transition-state theory on rev-vdW-DF2//r2SCAN+rVV10 predicts that the reaction Ru(tmm)(CO)3 → RuC7H6O3* (in which the surface's O-H bond parts; Ru(tmm)(CO)3 = tricarbonyl(trimethylenemethane)ruthenium) on hydroxylated monoclinic HfO2(-111), with 2.3 terminal OH and 2.3 bridging OH per nm² (1.31 nm² cell, gas at 10 Pa) (remark: this method missed its lab check on sticking probabilities; the product can fall back, so it assumes a further step that takes 1 s) has a log10 of the net rate per site in s⁻¹ at 150 °C, ignoring competing reactions of -9.0, a log10 of the net rate per site in s⁻¹ at 250 °C, ignoring competing reactions of -10.2, a log10 of the net rate per site in s⁻¹ at 350 °C, ignoring competing reactions of -11.0 and a log10 of the net rate per site in s⁻¹ at 450 °C, ignoring competing reactions of -11.5.
transition-state theory on rev-vdW-DF2//r2SCAN+rVV10 predicts that tricarbonyl(trimethylenemethane)ruthenium adsorbed on a full inhibitor layer of (dimethylamino)dimethyl(3,3,3-trifluoropropyl)silane (bound by SiMe2(C2H4CF3)(NMe2) + H* → SiC5H10F3* + C2H7N; 2.1 per nm²) on a-SiO2 with an OH site density of 4.1 sites/nm² (lateral cell area 1.45 nm², under 10 Pa of gas) (remark: not checked against measurements; one patch of a glass that a learned potential made; the slab has a lower form; with estimated vibrations) has a log10 of the equilibrium fractional coverage of the molecular (non-dissociated) precursor state at 250 °C, ignoring its reactions of -9.3.
r2SCAN+rVV10 gives the reaction Ru(tmm)(CO)3 → Ru(tmm)(CO)2* + CO (Ru(tmm)(CO)3 = tricarbonyl(trimethylenemethane)ruthenium) at a full inhibitor layer of aniline (bound by aniline + OH* → C6H6N* + H2O; 2.7 per nm²), less one molecule per cell, on a-MoO3 surface (4.1 OH nm⁻²) representing the native oxide of molybdenum (1.46 nm² surface unit cell) (remark: not checked against measurements; from a constrained structure, not a true saddle; one patch of a glass that a learned potential made) an E_TS relative to the separated reactants of 1.06 eV, a transition-state energy relative to the adsorbed state of 2.05 eV and an E_TS(inhibited) − E_TS(uninhibited), each at its best site of 0.27 eV.
optB88-vdW//r2SCAN+rVV10 predicts that the reaction HfCl4 → HfCl3* + Cl* at a full inhibitor layer of (dimethylamino)dimethyl(octyl)silane (bound by SiMe2(nOct)(NMe2) → SiC12H28N* + ½ H2; 1.9 per nm²), less one molecule per cell, on clean ruthenium (0001) surface (1.57 nm² surface unit cell) (remark: not checked against measurements; the inhibitors move aside, over an unknown barrier; the reference layer relaxed to a lower form) has a final-state energy with products adsorbed, relative to reactants at infinite separation of -2.27 eV.